## Si(100)-(2×1) slab fully Br-capped at the dimers, one Br per dimer atom, etch step (*Si)2SiBr2 → the surface without it + SiBr2(g) (SiBr2 leaving; once the site has reacted with 1 HBr), periodic surface cell, 1.18 nm² in area
transition-state theory on HSE06-D3(BJ)//r²SCAN+rVV10 results
remark: r2SCAN+rVV10 missed its lab check on barriers; includes the strain of a crowded layer; the products lie above the transition state
log10 of the barrier-crossing rate constant in s⁻¹ at 25 °C: -18.7
log10 of the barrier-crossing rate constant in s⁻¹ at 250 °C: -4.6
log10 of the barrier-crossing rate constant in s⁻¹ at 600 °C: 2.9

## α-cristobalite SiO2(101) with 4.9 single silanols per nm², reaction O-SiMe3* + NH3 → O-H* + SiMe3(NH2) (inhibitor's displacement; following O-H* + SiMe3(NMe2) → O-SiMe3* + HNMe2; the grafted Si is bonded to one O of the surface), 1.63 nm² cell
transition-state theory on ωB97M-V//r²SCAN+rVV10 with a CCSD(T) cluster correction results
remark: not checked against measurements; a higher saddle may lie on the way
log10 k (s⁻¹) for barrier crossing from the adsorbed state, 300 °C: -4.0
log10 k (s⁻¹) for barrier crossing from the adsorbed state, 400 °C: -1.7

## H-covered, 2×1-reconstructed Si₀.₅Ge₀.₅(001) surface, reaction H* + H* → H2(g) (recombinative desorption) at the two atoms of one dimer (Si-H and Si-H), slab model with a 2.46 nm² lateral cell
transition-state theory on HSE06-D3(BJ)//r²SCAN+rVV10 results
remark: r2SCAN+rVV10 missed its lab check on barriers; one random arrangement of the alloy
log₁₀ of the first-order rate constant for barrier crossing at 400 °C, in s⁻¹: -5.7
log₁₀ of the first-order rate constant for barrier crossing at 600 °C, in s⁻¹: -1.3
log₁₀ of the first-order rate constant for barrier crossing at 800 °C, in s⁻¹: 1.5
log₁₀ of the first-order rate constant for barrier crossing at 1000 °C, in s⁻¹: 3.4